DFT results

The (010) surface of WAs2 [Cmc21] (17.6 Å film) was studied in LDA, where its D(E) averaged from about 0.2 eV below to about 0.2 eV above EF equals 0.367 states/eV per atom.

Within PBEsol, the (101) surface of La2SbO2 [I4/mmm] (3.8 Å film) (remark: doubtful: the cells may differ in a second way, such as a distortion that only some of them made, so their differences needn't come from the stated change) is found to have a D(E) averaged from about 0.2 eV below to about 0.2 eV above EF of 0.450 states/eV per atom.

Within PBEsol, a (110)-oriented surface of D03 Fe₃Ge (8.0 Å slab) is found to have a vacuum work function of 4.75 eV.

Within rigid-ion Morse (force field), Sr₄SnSiO₈ [No. 22] is found to have a GH of 19.58 GPa, an E_Hill of 53.14 GPa, a highest zone-center phonon frequency of the computed cell of 851.9 1/cm, a ΔE_mix vs. Fddd Sr₂SiO₄ and Fddd Sr₂SnO₄ of 16.65 meV/atom, a Poisson's ratio νH in the Hill approximation of 0.357 and a longitudinal acoustic velocity (polycrystalline average) of 4.514 km/s.

ZrTiSe₂S₂ [No. 10] was studied in rev-vdW-DF2, where its formation enthalpy equals -1.41 eV atom⁻¹.

A neutral aluminum-site vacancy (VAl) in ZrIrPdAl [No. 216] (32 atoms per supercell) was studied in PBEsol, where its D(E) averaged from about 0.4 eV below to about 0.4 eV above EF equals 0.541 states/eV per atom.

Neutral antisite zinc on the cadmium sublattice (ZnCd) in MgCdZn₂O₄ [No. 82] (32 atoms per supercell) was studied in MS0, where its calculated largest eigenvalue gap in the neighborhood of the Fermi level equals 1.288 eV and its calculated energy of the lowest unoccupied state relative to the highest occupied state equals 1.288 eV.

MgSc₃Ru₂ [No. 123] was studied in r2SCAN+SOC, where its D(E) averaged from about 0.4 eV below to about 0.4 eV above EF equals 0.545 states/eV per atom.

Within LDA, the neutral rubidium self-interstitial (Rbᵢ) in Rb₂PdCl₃I [No. 38] (28-site supercell, all Δμ = 0 relative to the elemental phases) (remark: doubtful: it includes the strain energy of another functional's geometry) is found to have an E_f of -2.18 eV.

Within BEEF-vdW, CaGa₄ [No. 139] is found to have a D(E) averaged from about 0.2 eV below to about 0.2 eV above EF of 0.208 states/eV per atom.

A (112̄0)-oriented surface of LaY₄Al₂ [No. 166] (8.0 Å slab) was studied in HSE06, where its D(E) averaged from about 0.2 eV below to about 0.2 eV above EF equals 0.992 states/eV per atom.

Pt₄Ag₅ [No. 139] was studied in HSE06, where its calculated band gap equals 0.00 eV.

WFePt₂ [No. 139] was studied in LDA, where its D(E) averaged from about 0.2 eV below to about 0.2 eV above EF equals 0.899 states/eV per atom, its average vF equals 3.126 10⁵ m/s, its spin polarization near the Fermi level equals -28.42 % and its highest spin magnetic moment among all atomic sites equals 1.924 Bohr magnetons.

Within PBEsol, a titanium-for-niobium substitution (TiNb) (next to 8 Nb) in Nb₃Rh [No. 123] (1/24 substitution) is found to have a D(E) averaged from about 0.4 eV below to about 0.4 eV above EF of 0.918 states/eV per atom.

Within PBEsol, In substituting for Ga (site 1 of 3) in La2Au3ZnGa4 [P-4m2] (1 in 16) is found to have a substitution energy of 0.37 eV.

Within r²SCAN, K₂IrCl₂Br₄ [No. 12] is found to have an a of 12.03 Å, a lattice constant b of 7.327 Å, a cell parameter along the c axis of 7.481 Å, a density of 4.208 g/cm³, an average nearest-neighbour interatomic distance of 2.599 Å and a lattice parameter β (conventional cell) of 127.7 °.